wurtzite AlN in P63mc, Sc on Al's site next to a vacancy of Al, in the lowest form on its migration path
functional: hybrid DFT (HSE06)
remark: a rival form or path lies close; not checked against measurements
Ω_rel for q = -3 with E_F at the valence-band maximum: 12.2 Å^3
relaxation volume for q = -3, E_F at the CBM: -8.8 Å^3

rock-salt magnesium oxide, cobalt dopant on a magnesium site, ground-state structure at each charge state q
functional: HSEsol
remark: the spin is unsure; not checked against measurements
Ω_rel for q = +1 with E_F at the valence-band maximum: -4.0 Å^3
relaxation volume for q = +1, E_F at the CBM: 6.1 Å^3
slope of defect formation energy vs. (001) biaxial tensile strain, charge state +1, Fermi level at VBM: 60 meV/%
strain sensitivity of the charged-state formation energy at the VBM, q = +1, uniaxial tensile stress along [110], signed per unit tensile strain: 28 meV/%

InGaZnO4 in P2/m, N on O's site next to a vacancy of Ga, with its cations ordered, in its lowest form at each charge
functional: hybrid DFT (HSE06)
remark: the pair may not be bound; an unsure charge correction; not checked against measurements
Ω_rel for q = -3 with E_F at the valence-band maximum: 9.8 Å^3
relaxation volume for q = -3, E_F at the CBM: -1.3 Å^3

3C-SiC in F-43m, Ru on Si's site, in its lowest form at each charge
functional: hybrid DFT (HSE06)
remark: not checked against measurements
Ω_rel for q = +1 with E_F at the valence-band maximum: 4.3 Å^3
relaxation volume for q = +1, E_F at the CBM: 3.9 Å^3
lowest (most negative or least positive) strain derivative of the formation energy among defect orientations, (001) biaxial tension, charge state +1, Fermi level at the valence band maximum: -92 meV/%
largest (most positive) strain derivative of the formation energy among defect orientations, (001) biaxial tension, charge state +1, Fermi level at the valence band maximum: -62 meV/%
dE_f/dε for uniaxial stress ∥ [110] (ε > 0 in tension, q = +1, E_F = E_VBM, min. over orientations): -49 meV/%
max. dE_f/dε over orientations (uniaxial stress ∥ [110], tensile ε > 0, q = +1, E_F = E_VBM): -33 meV/%

zinc-blende ZnS in F-43m, interstitial Cu, in the lowest form on its migration path
functional: DFT (r2SCAN)
remark: not checked against measurements
Ω_rel for q = +1 with E_F at the valence-band maximum: 11.9 Å^3
relaxation volume for q = +1, E_F at the CBM: 21.3 Å^3

theta-copper dialuminide in I4/mcm, antisite aluminum on the copper sublattice
functional: RPBE
remark: not checked against measurements
defect relaxation volume: 7.5 Å^3
rate of change of formation energy with (001) in-plane biaxial tensile strain: -52 meV/%
∂E_form/∂ε for [100] uniaxial loading with free lateral relaxation, tensile strain positive: -17 meV/%

θ-alumina, magnesium-hydrogen pair (Mg_Al–H_i), ground-state structure at each charge state q
functional: HSEsol
remark: the pair may not be bound; not checked against measurements
Ω_rel for q = -2 with E_F at the valence-band maximum: 11.1 Å^3
relaxation volume for q = -2, E_F at the CBM: -3.2 Å^3
slope of defect formation energy vs. (001) biaxial tensile strain, charge state -2, Fermi level at VBM: -195 meV/%
strain sensitivity of the charged-state formation energy at the VBM, q = -2, uniaxial tensile stress along [100], signed per unit tensile strain: -73 meV/%

hexagonal lanthanum oxide, silicon-oxygen pair (Si_La–O_i), ground-state structure at each charge state q
functional: DFT (r2SCAN)
remark: not checked against measurements
Ω_rel for q = +2 with E_F at the valence-band maximum: 8.2 Å^3
relaxation volume for q = +2, E_F at the CBM: 8.8 Å^3

m-zirconia, titanium dopant on a zirconium site, ground-state structure at each charge state q
functional: DFT (r2SCAN)
remark: not checked against measurements
Ω_rel for q = -2 with E_F at the valence-band maximum: 3.0 Å^3
relaxation volume for q = -2, E_F at the CBM: 2.7 Å^3

L12 scandium trialuminide in Pm-3m, silver dopant on an aluminum site
functional: DFT (r2SCAN)
remark: not checked against measurements
defect relaxation volume: 2.3 Å^3
minimum dE_f/dε over defect orientations for biaxial tensile strain in the (001) plane: -36 meV/%
maximum dE_f/dε over defect orientations for biaxial tensile strain in the (001) plane: -15 meV/%
minimum ∂E_form/∂ε over orientations, uniaxial tension along [100] with lateral relaxation: -15 meV/%
strain sensitivity of the defect formation energy under [100] uniaxial tensile stress, signed maximum over orientations: 3 meV/%

α-quartz SiO2 in P3221, B on Si's site next to C on O's site, in its lowest form at each charge
functional: DFT (r2SCAN)
remark: not checked against measurements
Ω_rel for q = +1 with E_F at the valence-band maximum: -14.1 Å^3
relaxation volume for q = +1, E_F at the CBM: 0.8 Å^3
slope of defect formation energy vs. (001) biaxial tensile strain, charge state +1, Fermi level at VBM: 156 meV/%
dE_f/dε for uniaxial stress ∥ [100] (ε > 0 in tension, q = +1, E_F = E_VBM, min. over orientations): 26 meV/%
max. dE_f/dε over orientations (uniaxial stress ∥ [100], tensile ε > 0, q = +1, E_F = E_VBM): 142 meV/%

m-hafnium oxide, molybdenum interstitial defect, ground-state structure at each charge state q
functional: hybrid DFT (HSE06)
remark: the spin is unsure; not checked against measurements
relaxation volume in charge state 0: 14.5 Å^3
slope of the defect formation energy versus biaxial strain in the (001) plane (tensile positive) for charge state 0: -76 meV/%
∂E_form/∂ε for [100] uniaxial loading with free lateral relaxation, tensile strain positive, charge 0: -76 meV/%

Zr4Al3 in P6/mmm, off-center C on the Al site
functional: DFT (r2SCAN)
remark: another form has nearly the same energy
ΔV_rel, 189-site supercell: -8.2 Å^3
distance from the point-defect atom to the closest aluminum atom: 2.18 Å
off-center displacement of the C defect atom: 0.90 Å
Bader net charge of the carbon atom forming the defect: -2.18 e

HZO in Pc, aluminum-carbon pair (Al_Hf–C_O), ordered phase of the alloy, minimum-energy defect configuration at each q
functional: DD-r2SCAN
remark: not checked against measurements
relaxation volume in charge state 0: 4.5 Å^3

Ag in Fm-3m, Rh on Ag's site
functional: DFT-PBEsol
remark: this method missed its lab check
defect relaxation volume: -3.8 Å^3
rate of change of formation energy with (111) in-plane biaxial tensile strain: 32 meV/%
∂E_form/∂ε for [100] uniaxial loading with free lateral relaxation, tensile strain positive: 4 meV/%

diplatinum silicide in I4/mmm, silicon vacancy
functional: DFT (r2SCAN)
ΔV_rel, 216-site supercell: -10.0 Å^3
shortest vacancy–Pt distance: 2.41 Å

zinc-blende gallium arsenide, chlorine dopant on an arsenic site, ground-state structure at each charge state q
functional: DD-r2SCAN
relaxation volume in charge state 0: 2.1 Å^3
biaxial strain coefficient of the defect formation energy ((001) plane, tensile positive), lowest value over all orientations, charge state 0: -82 meV/%
max. slope of formation energy vs. (001) biaxial tensile strain across orientational variants of the defect, charge 0: 129 meV/%
rate of change of the formation energy with uniaxial-stress tensile strain along [110], q = 0, lowest value over orientations: -40 meV/%
dE_f/dε for uniaxial stress ∥ [110] (ε > 0 in tension, q = 0, max. over orientations): 122 meV/%

diamond cubic silicon, arsenic-carbon pair (As_Si–C_i), ground-state structure at each charge state q
functional: hybrid DFT (HSE06)
Ω_rel for q = -1 with E_F at the valence-band maximum: 6.6 Å^3
relaxation volume for q = -1, E_F at the CBM: 9.4 Å^3
lowest (most negative or least positive) strain derivative of the formation energy among defect orientations, (001) biaxial tension, charge state -1, Fermi level at the valence band maximum: -152 meV/%
largest (most positive) strain derivative of the formation energy among defect orientations, (001) biaxial tension, charge state -1, Fermi level at the valence band maximum: 153 meV/%
dE_f/dε for uniaxial stress ∥ [110] (ε > 0 in tension, q = -1, E_F = E_VBM, min. over orientations): -90 meV/%
max. dE_f/dε over orientations (uniaxial stress ∥ [110], tensile ε > 0, q = -1, E_F = E_VBM): 109 meV/%

hafnon (hafnium silicate), hydrogen-hydrogen pair (H_i–H_i), ground-state structure at each charge state q
functional: DFT (r2SCAN)
remark: the pair may not be bound; not checked against measurements
Ω_rel for q = +2 with E_F at the valence-band maximum: 4.2 Å^3
relaxation volume for q = +2, E_F at the CBM: 12.2 Å^3
slope of defect formation energy vs. (001) biaxial tensile strain, charge state +2, Fermi level at VBM: -83 meV/%
dE_f/dε for uniaxial stress ∥ [100] (ε > 0 in tension, q = +2, E_F = E_VBM, min. over orientations): -105 meV/%
max. dE_f/dε over orientations (uniaxial stress ∥ [100], tensile ε > 0, q = +2, E_F = E_VBM): 27 meV/%

C54 titanium disilicide, aluminum dopant on a titanium site
functional: DFT (r2SCAN)
remark: not checked against measurements
defect relaxation volume: 1.1 Å^3
rate of change of formation energy with (001) in-plane biaxial tensile strain: 11 meV/%
∂E_form/∂ε for [100] uniaxial loading with free lateral relaxation, tensile strain positive: 25 meV/%

wurtzite GaN in P63mc, B on Ga's site next to B on Ga's site, in its lowest form at each charge
functional: DD-r2SCAN
remark: the pair may not be bound; not checked against measurements
relaxation volume in charge state 0: -25.4 Å^3
slope of the defect formation energy versus biaxial strain in the (001) plane (tensile positive) for charge state 0: 511 meV/%
rate of change of the formation energy with uniaxial-stress tensile strain along [100], q = 0, lowest value over orientations: 171 meV/%
dE_f/dε for uniaxial stress ∥ [100] (ε > 0 in tension, q = 0, max. over orientations): 173 meV/%

tantalum trialuminide in I4/mmm, aluminum vacancy, 4d Wyckoff site of Al, TiAl3 structure type, Pearson symbol tI8
functional: DFT (r2SCAN)
ΔV_rel, 256-site supercell: -2.3 Å^3
shortest vacancy–Al distance: 2.56 Å

sinoite (disilicon dinitride oxide), antisite nitrogen on the oxygen sublattice, ground-state structure at each charge state q
functional: DFT (r2SCAN)
remark: not checked against measurements
relaxation volume in charge state 0: 3.3 Å^3

rutile germanium dioxide in P42/mnm, aluminum-hydrogen pair (Al_Ge–H_i), ground-state structure at each charge state q
functional: DD-r2SCAN
remark: not checked against measurements
relaxation volume in charge state 0: 2.1 Å^3
slope of the defect formation energy versus biaxial strain in the (001) plane (tensile positive) for charge state 0: -68 meV/%
rate of change of the formation energy with uniaxial-stress tensile strain along [100], q = 0, lowest value over orientations: -54 meV/%
dE_f/dε for uniaxial stress ∥ [100] (ε > 0 in tension, q = 0, max. over orientations): 19 meV/%

rutile tin dioxide, silver dopant on a tin site, ground-state structure at each charge state q
functional: DD-r2SCAN
remark: not checked against measurements
Ω_rel for q = -1 with E_F at the valence-band maximum: 3.5 Å^3
relaxation volume for q = -1, E_F at the CBM: -5.1 Å^3

hcp Ru in P63/mmc, Pt on Ru's site next to a vacancy of Ru, in the lowest form on its migration path
functional: DFT (r2SCAN)
remark: a rival form or path lies close; the same calculation in PBEsol missed its lab check
defect relaxation volume: -2.5 Å^3

bixbyite In2O3 in Ia-3, Y on In's site next to a vacancy of In, in the lowest form on its migration path
functional: DFT (r2SCAN)
remark: a rival form or path lies close; not checked against measurements
Ω_rel for q = -3 with E_F at the valence-band maximum: 13.1 Å^3
relaxation volume for q = -3, E_F at the CBM: -3.1 Å^3

cubic zirconium nitride, silicon dopant on a zirconium site
functional: DFT (r2SCAN)
remark: not checked against measurements
defect relaxation volume: -6.4 Å^3
rate of change of formation energy with (001) in-plane biaxial tensile strain: 164 meV/%
∂E_form/∂ε for [100] uniaxial loading with free lateral relaxation, tensile strain positive: 68 meV/%

zinc-blende indium phosphide, boron-vacancy pair (B_In–V_In), most stable configuration on the diffusion path
functional: DFT-PBEsol
remark: the same calculation in r2SCAN missed its lab check
Ω_rel for q = -3 with E_F at the valence-band maximum: -60.1 Å^3
relaxation volume for q = -3, E_F at the CBM: -98.7 Å^3

rhodium in Fm-3m, chlorine interstitial defect
functional: DFT (r2SCAN)
ΔV_rel, 216-site supercell: 21.1 Å^3
distance from the point-defect atom to the closest rhodium atom: 2.15 Å
Bader net charge of the chlorine atom forming the defect: -0.42 e

Rh2Si in Pnma, off-center N on Rh's site, the 4c Rh site whose nearest neighbor is Si at 2.39 Å
functional: DFT (r2SCAN)
ΔV_rel, 192-site supercell: 0.4 Å^3
distance from the point-defect atom to the closest silicon atom: 1.75 Å
off-center displacement of the N defect atom: 1.09 Å
Bader net charge of the nitrogen atom forming the defect: -1.75 e

monoclinic gallium oxide, beryllium dopant on a gallium site, ground-state structure at each charge state q
functional: hybrid DFT (HSE06)
remark: not checked against measurements
Ω_rel for q = -1 with E_F at the valence-band maximum: -7.1 Å^3
relaxation volume for q = -1, E_F at the CBM: -14.5 Å^3
slope of defect formation energy vs. (001) biaxial tensile strain, charge state -1, Fermi level at VBM: 108 meV/%
strain sensitivity of the charged-state formation energy at the VBM, q = -1, uniaxial tensile stress along [100], signed per unit tensile strain: 11 meV/%